Q: What does r²SCAN+rVV10 with HSE06 band edges give for a ZnSe(110)/Sr2NBr(10-14) stack?
A: The valence-band offset (film minus the substrate) is -0.375 eV and the conduction-band offset (film minus the substrate) is -0.912 eV.